Simulation summary

| formula | method | ideal work of separation [J m⁻²] | closest atomic contact across the interface [Å] | interface dipole potential [eV] |
|---|---|---|---|---|
| Fdd2 PdF4(110) on P63/mmc InGaO3(0001) | r2SCAN+rVV10 | 1.70 | 1.90 | 1.69 |